Simulation summary

PBE0-D3(BJ)//ωB97X-D3(BJ) gives the gas-phase ion-pair formation e⁻ + SiH2(OH)2 → SiH2(OH)⁺ + OH⁻ + e⁻ (remark: not checked against measurements) a thermodynamic threshold energy at 0 K of 11.19 eV.
r²SCAN+rVV10 gives a Cl atom (in Cl3Hf; bonded to Hf, and to Ti of the surface; one of 2 alike) of the adsorbed product of the step HfCl4 → HfCl3* + Cl* on clean anatase TiO₂(101) surface (coverage 0.86 per nm²) (remark: the product may have lower forms) a d(Cl–Hf) of 2.61 angstrom, a d(Cl–Ti_surf) of 2.50 angstrom and a height above the topmost non-hydrogen atom of the adsorbate-free surface of 1.7 angstrom.